DFT results

Compound	Case	Theory	Remark	d_O-Hf [Å]	Substrate–adsorbate bond distance d(O–Hf) [Å]	d(H···A) of the H-bond accepted from O [Å]
surface-hydroxylated m-HfO2(-111) (2.3 OH_t and 2.3 OH_br per nm²)	surface O atom (bonded to Hf, and to Hf of the adsorbate; accepting an H bond from O; level with the adsorbate-free surface's top heavy atom) beside the adsorbed product of the step O-Hf(NEtMe)3* → O-Hf(NEtMe)(NMeCHMe)* + HNEtMe (earlier: Hf(NEtMe)4 binds at O-H and loses NEtMe as HNEtMe), coverage 0.76 per nm²	r2SCAN+rVV10	the product may have lower forms	2.04	1.92	1.99